DFT results

Within DFT (PBE), Sm2TiAlO6 (R-3) is found to have a density of states within about 0.2 eV of the Fermi level of 1.558 states/eV per atom, a spin polarisation near the Fermi level of 100 % and a largest spin moment on one atom of 5.289 μB.

Within DFT (PBE), PbTaCSn (Pmm2) is found to have a density of states within about 0.2 eV of the Fermi level of 0.343 states/eV per atom and a mean Fermi velocity of 4.868 10⁵ m/s.

TiTaO4 (P-4m2) (with the lattice vectors of YTaO4) was studied in r2SCAN meta-GGA, where its density of states within about 0.2 eV of the Fermi level equals 0.282 states/eV per atom, its spin polarisation near the Fermi level equals 78.07 % and its largest spin moment on one atom equals 0.637 μB.

PdPtCo2O4 (C2/m) ((010) biaxial strain, ε = -1%) was studied in vdW-DF-cx, where its density of states within about 0.2 eV of the Fermi level equals 0.166 states/eV per atom.

Mn2FePt3 (Cmmm) was studied in DFT (PBE), where its density of states within about 0.2 eV of the Fermi level equals 1.104 states/eV per atom, its spin polarisation near the Fermi level equals 16.24 % and its largest spin moment on one atom equals 3.090 μB.

Within DFT-LDA, ordered Ga0.5Al0.5Bi (P3m1) (-2.4% uniaxial deformation along [0001], cell otherwise fixed) (remark: doubtful: the k-mesh, or the interpolation on it, may be too coarse) is found to have a density of states within about 0.2 eV of the Fermi level of 0.046 states/eV per atom.

Within DFT-LDA, CoNiSi4 (P4/mmm) is found to have a density of states within about 0.2 eV of the Fermi level of 0.187 states/eV per atom.

MoVS3Se (P3m1) ((0001) biaxial strain, ε = -3.6%) was studied in PBE+D3(BJ), where its density of states within about 0.2 eV of the Fermi level equals 0.430 states/eV per atom, its spin polarisation near the Fermi level equals -18.43 %, its largest spin moment on one atom equals 0.520 μB, its energy relative to the unstrained cell equals 36.33 meV/atom and its mean in-plane stress, positive in tension equals -9.615 GPa.

MnCoPd3Ni3 (P-4m2) was studied in r2SCAN meta-GGA, where its density of states within about 0.2 eV of the Fermi level equals 0.678 states/eV per atom, its spin polarisation near the Fermi level equals -63.39 % and its largest spin moment on one atom equals 3.989 μB.

Within DFT (PBE), a sheet of HfZrSe2Te2 (+3% biaxial strain in its plane) (remark: doubtful) is found to have a density of states within about 0.2 eV of the Fermi level of 0.119 states/eV per atom.

Within vdW-DF, TiTaNbC3 (P3m1) is found to have a density of states within about 0.2 eV of the Fermi level of 0.332 states/eV per atom.

Within SCAN, Sc2MgTl (Fm-3m) (with the lattice vectors of Li2MgTl) is found to have a density of states within about 0.2 eV of the Fermi level of 0.913 states/eV per atom and a mean Fermi velocity of 1.754 10⁵ m/s.

Within DFT (PBEsol), LiTiO2 (R-3m) (with the lattice vectors of LiAlO2) is found to have a density of states within about 0.2 eV of the Fermi level of 0.339 states/eV per atom and a mean Fermi velocity of 4.449 10⁵ m/s.

Within DFT (PBE), ordered Hf0.5Zr0.5W2 (F-43m) ((001) biaxial strain, ε = +4.5%) is found to have a density of states within about 0.2 eV of the Fermi level of 0.481 states/eV per atom, an energy relative to the unstrained cell of 65.28 meV/atom and a mean in-plane stress, positive in tension of 11.68 GPa.

PtPdSi2 (P4/mmm) was studied in DFT (PBE), where its density of states within about 0.2 eV of the Fermi level equals 0.371 states/eV per atom and its mean Fermi velocity equals 8.098 10⁵ m/s.

FePtNi6 (Pmm2) (+2% biaxial strain in the (010) plane) was studied in DFT (PBEsol), where its density of states within about 0.2 eV of the Fermi level equals 1.289 states/eV per atom, its spin polarisation near the Fermi level equals -70.45 %, its largest spin moment on one atom equals 2.903 μB, its energy relative to the unstrained cell equals 9.986 meV/atom and its mean in-plane stress, positive in tension equals 7.321 GPa.